Calculated properties

Q: What does ωB97M-V/SMD//B3LYP-D4 with no outer waters give for [Cr(C3H4N2)(OH)(H2O)4]²⁺ dissolved in water (octahedral, quartet, ligand bound by 1 ring N, protonated at ring N; ligand, in any protonation state: imidazole)?
A: The Wiberg bond order from Cr to the ligand's ring N is 0.43, the Wiberg bond order from Cr to hydroxide is 0.69, the lowest Wiberg bond order from Cr to water is 0.25 and the highest Wiberg bond order from Cr to water is 0.33.